Computed values

oxidation of the Ge–Si bond in SiGe (modeled by the cluster GeH₃-SiH₃) by H₂O₂ combined with HCl in aqueous solution, 3 further explicit waters, etchant at 1 mol/L, its parts already together, one-step oxidation; ωB97M-V/SMD//B3LYP-D4 (remark: this method missed its lab check; ωB97M-V's barriers for Ge and SiGe are far above those from measured etch rates); gas-phase electronic part of the Gibbs energy barrier at 25 °C: 146.3 kJ/mol; continuum solvation part of the Gibbs energy barrier at 25 °C: -57.4 kJ/mol; zero-point part of the Gibbs energy barrier at 25 °C: -0.9 kJ/mol; thermal enthalpy part of the Gibbs energy barrier at 25 °C: -0.4 kJ/mol; entropic (-TΔS) part of the Gibbs energy barrier at 25 °C: 49.2 kJ/mol
aqueous-phase reaction of HF₂⁻ with Ge(OH)F₂-GeH₃ (Ge cluster model) that breaks the Ge-Ge bond, 3 further explicit waters, etchant at 1 mol/L, associative path; ωB97M-V/SMD//B3LYP-D4 (remark: this method missed its lab check; B3LYP-D4 and ωB97M-V disagree, so the saddle may be misplaced; ωB97M-V's barriers for Ge and SiGe are far above those from measured etch rates); gas-phase electronic part of the Gibbs energy barrier at 25 °C: -2.8 kJ/mol; continuum solvation part of the Gibbs energy barrier at 25 °C: 65.6 kJ/mol; zero-point part of the Gibbs energy barrier at 25 °C: 12.3 kJ/mol; thermal enthalpy part of the Gibbs energy barrier at 25 °C: -3.7 kJ/mol; entropic (-TΔS) part of the Gibbs energy barrier at 25 °C: 62.9 kJ/mol
Ga–O bond scission in GaCl₂(H₂O)-OGa(OH)₂(H₂O), a molecular model of Ga₂O₃, via acidic hydrolysis with H₃O⁺ in water, 3 further explicit waters, etchant at 1 mol/L, hydrolysis; ωB97M-V/SMD//B3LYP-D4 (remark: this method missed its lab check; the metal has fewer neighbors than in many solids, so may react far more easily than its film; the metal may hold too few waters; ωB97M-V's barriers on metals are below measured ones; forms with a further bridge, which can be much lower, were left out); gas-phase electronic part of the Gibbs energy barrier at 25 °C: 137.2 kJ/mol; continuum solvation part of the Gibbs energy barrier at 25 °C: -107.8 kJ/mol; zero-point part of the Gibbs energy barrier at 25 °C: -3.7 kJ/mol; thermal enthalpy part of the Gibbs energy barrier at 25 °C: -2.7 kJ/mol; entropic (-TΔS) part of the Gibbs energy barrier at 25 °C: 4.3 kJ/mol